DFT results

Compound & Case & Functional & Remark & Distance from the attacked C to the double bond's other C [Å] & C(attacked)–O(molecule) distance [Å] & Internuclear distance r from the transferred H to the O of the attacking molecule [Å] & Distance from the double bond's other C to the transferred H [Å] \\
\hline
hydrogenated amorphous carbon (a-C:H) with 36% H (modelled as C96H54) & reaction C=C + H2O → C(OH)-CH of one molecule with one C=C bond, at one 1.34 Å bond picked for a low transition state, with the attacked C bonded to 3 C, and the double bond's other C to 1 H and 2 C at angles of 116° and 128° to the bond, with the molecule beside it, before it reacts & r2SCAN+rVV10 & the glass is a bond-switching model & 1.35 & 3.21 & 0.97 & 2.60 \\